- BiS4Te (#129): r2SCAN+rVV10 magnetization M 0.00 Bohr magnetons per atom
- chalcopyrite LiInS2 (I-42d): r2SCAN+rVV10 ρ 3.44 g/cm3, formation energy with respect to competing phases -46 meV/atom, cohesive energy 3.73 eV per atom; vs measured: LiInS2 (Pna21): density = 3.44 g/cm³ (single crystal, annealed, rose-coloured)